DFT results

InSb in F-43m, under [111] uniaxial tensile stress | GGA-PBEsol (remark: not checked against measurements) | engineering tensile strain at the peak stress 18.8 %
interstitial chlorine in amorphous InGaZnO4, for E_F at the CB minimum and ½Cl2 as the reservoir, at the position where Cl settles at charge -1 as chloride, with bond distances to Zn of 2.48, 2.55 and 2.57 Å | DD-PBE0 (remark: a learned potential made the glass; not checked against measurements; one site in one model) | formation energy (charge -1) -0.82 eV
aqueous conversion of [Fe(C2H5NO2)(OH)(H2O)4]²⁺ (octahedral, sextet, ligand bound by 1 carboxyl O, protonated at amine N) to [Fe(C2H5NO2)(OH)(H2O)3]²⁺ (octahedral, sextet, ligand bound by 2 carboxyl O, protonated at amine N), balanced by liquid water; ligand, in any protonation state: glycinate | r2SCAN-D4/SMD//B3LYP-D4 with no outer waters (remark: not checked against measurements) | standard Gibbs energy change at 25 °C 14.4 kJ/mol
silicon nitride wet-etch step in which aqueous H3O⁺ breaks the Si-N bond of the model cluster Si(NH2)2(OH)-NH2 by acid hydrolysis, 3 extra explicit H2O, [etchant] = 1 M, associative pathway | LC-ωPBE-D3(BJ)/SMD//B3LYP-D4 (remark: this method missed its lab check; ωB97M-V's Si-N barriers are far below those from measured etch rates) | Gibbs energy barrier at 25 °C (largest rise from the reactants or any minimum reached first) 38.7 kJ/mol | log10 of the Eyring rate per bond in s⁻¹ (25 °C, 1 mol/L of etchant) 6.0